dried amorphous SiO₂ surface exposing strained Si sites (free OH density 1.4 nm⁻²), reaction [C6H5N]H* + HfCl4 → [C6H5N]HfCl3* + HCl at a full inhibitor layer of aniline (bound by aniline → C6H6N* + H*; 1.4 per nm²), 1.45 nm² slab cell, gas phase at 10 Pa | transition-state theory on rev-vdW-DF2//r²SCAN+rVV10 (remark: not checked against measurements; from a constrained structure, not a true saddle; one patch of a glass that a learned potential made; the slab has a lower form; with estimated vibrations) | log10 of the net rate per site in s⁻¹, ignoring competing reactions (150 °C): -6.5 | log10 of the net rate per site in s⁻¹, ignoring competing reactions (250 °C): -5.5 | log10 of the net rate per site in s⁻¹, ignoring competing reactions (350 °C): -4.8
isolated neutral In–Bi atom pair, unrestricted formalism, lowest electronic state obtained | scalar-relativistic Hartree-Fock (remark: unlike r2SCAN's) | net number of unpaired spins (0.45 Å apart): 2 | net number of unpaired spins (0.5 Å apart): 2 | net number of unpaired spins (0.6 Å apart): 6 | net number of unpaired spins (2 Å apart): 2